According to r2SCAN+rVV10, the (1̄11) surface of monoclinic ZrO₂, bare at first, then loaded with 6.8 HCl per nm² (1.33 nm² cell) (remark: a rebuilt layer, which a real surface needn't reach; from a provisional projection) has a bond-averaged Cl-Zr ICOHP for added Cl atoms with Zr coordination number 1 of -3.52 eV and a mean Cl-Zr bond order (ICOBI) for added Cl bonded to 1 Zr of 0.59.